Task: estimate the r2SCAN+rVV10 result for a freestanding SnO$_2$ thin film with (001) surfaces and 6 cation layers derived from the orthorhombic α-PbO$_2$-type structure (Pbcn) (4.7 × 5.7 × 5.2 Å cell setting, 2×1 lateral supercell, uptake of 3 HF per 54 Å² of each surface) (remark: not checked against measurements).
Answer: ⟨d(F–cation)⟩ for surface F bound to 1 cation 1.97 Å, mean q$_{Bader}$ of surface F bound to 1 cation -0.74 e, average bond length of 2-fold coordinated surface O 1.95 Å, mean Bader charge q$_B$ of μ_2-O at the surface -1.24 e, average bond length of 3-fold coordinated surface O 2.08 Å and mean Bader charge q$_B$ of μ_3-O at the surface -1.29 e

Q: What does r2SCAN+rVV10 give for a slab model of the orthorhombic Pbcn ZrO$_2$ (100) surface (free-standing, 6 cation layers) (both surfaces with 1 × (2 F in place of one O) per 29 Å² cell each, indexed to a 5.0 Å × 5.6 Å × 5.2 Å cell) (remark: not checked against measurements; the Pbcn crystal isn't quite a minimum)?
A: The ⟨d(F–cation)⟩ for surface F bound to 1 cation is 1.94 Å, the mean q$_{Bader}$ of surface F bound to 1 cation is -0.72 e, the average bond length of 2-fold coordinated surface F is 2.13 Å, the mean Bader charge q$_B$ of μ_2-F at the surface is -0.75 e, the average bond length of 2-fold coordinated surface O is 1.97 Å and the mean Bader charge q$_B$ of μ_2-O at the surface is -1.18 e.

Q: What does r2SCAN+rVV10 give for an isolated slab of 10 cation layers cleaved from bulk rutile TiO$_2$ (P42/mnm) along the (001) plane (cell: 2×2, cell area: 84 Å², HF uptake: 8 per face per cell) (remark: not checked against measurements; sensitive to the arrangement of H)?
A: The mean bond length of F bound to 1 cation (at the face with the lower vacuum level) is 1.82 Å, the mean Bader charge of F bound to 1 cation (at the face with the lower vacuum level) is -0.66 e, the mean bond distance from F to its 2 nearest-neighbor cations at the surface where the vacuum level is lower is 2.00 Å, the average Bader charge Q$_B$ of fluorine with 2 neighbouring cations at the face where the vacuum level is lower is -0.75 e, the mean bond distance from O to its 2 nearest-neighbor cations at the surface where the vacuum level is lower is 1.83 Å and the average Bader charge Q$_B$ of oxygen with 2 neighbouring cations at the face where the vacuum level is lower is -1.09 e.